compound & symmetry & theory & modulus of rigidity (G) [GPa] & Young's modulus [GPa] \\
\hline
PbAs2O6 & P63/mcm & r2SCAN & 57 & 148 \\
Ca2H2Te & I4/mmm & r2SCAN & 29 & 72 \\
strontium indium arsenide SrIn2As2 & P63/mmc & r2SCAN & 33 & 81 \\
calcium hafnium oxide Ca2HfO4 & Pbam & r2SCAN & 76 & 192 \\
GaAl(H2S)BrCl5·H2O & P1 & r2SCAN & 2 & 5 \\
lutetium scandium platinum antimonide LuScPt2Sb2 & P-4m2 & r2SCAN & 58 & 151 \\
lithium tin sulfide Li2SnS2 & P-3m1 & r2SCAN & 29 & 73 \\
copper titanium fluoride CuTiF6 & P2/c & r2SCAN+U+rVV10 & 26 & 63 \\
ordered Ga1.5Al1.5O4 & P-1 & r2SCAN & 62 & 157 \\
neodymium copper oxide Nd2Cu2O5 & Pbam & r2SCAN+U & 53.2 & 141 \\
strontium bismuth oxide SrBi2O6 & P-31m & r2SCAN+rVV10 & 39 & 101 \\
Al4As2S3 & Pca21 & r2SCAN+rVV10 & 31 & 77 \\
intermetallic YMg2 & Fd-3m & r2SCAN & 24 & 62 \\
chromium vanadium oxide CrVO4 & Cc & r2SCAN+U & 80 & 202 \\
Ca3ReN3 & Cmcm & r2SCAN & 60 & 148 \\
ScTiTaMoC4 & P-6m2 & r2SCAN & 190 & 463 \\
lithium indium germanide Li2In3Ge3 & P63cm & PBEsol & 20 & 52 \\
lanthanum scandium copper antimonide La2ScCu3Sb4 & I-42d & r2SCAN & 44 & 109 \\
Ti10Ta5C12 & P31m & r2SCAN & 180 & 436 \\
Mg4Ta3W2Au5 & P4/mmm & r2SCAN & 52 & 137 \\
CrTiTaO6 & P312 & r2SCAN & 138 & 351 \\
Cs6Si43H6 & R32 & r2SCAN & 44 & 106 \\
LiBSe2 & P-4m2 & r2SCAN+rVV10 & 28 & 74 \\
Li2Ca11Si4S14 & P-3m1 & r2SCAN+rVV10 & 39 & 98 \\
molybdenum iron aluminum boride Mo2FeAl4B2 & Pmmn & r2SCAN & 138 & 331 \\
Mg2BeSiB2C2 & P3m1 & r2SCAN & 112 & 272 \\
RbCuTeS3 & P213 & r2SCAN+rVV10 & 6 & 16 \\
titanium tantalum sulfide Ti4TaS5 & P-6m2 & PBEsol & 116 & 283 \\
ordered LuI0.5Br2.5 & Fdd2 & r2SCAN & 6 & 15 \\
hafnium beryllium boride Hf2BeB3 & Fmmm & r2SCAN & 218 & 491 \\
AlOF & P-6m2 & r2SCAN & 88 & 227 \\
strontium neodymium titanium oxide SrNd3Ti4O12 & Pm & r2SCAN & 84 & 219 \\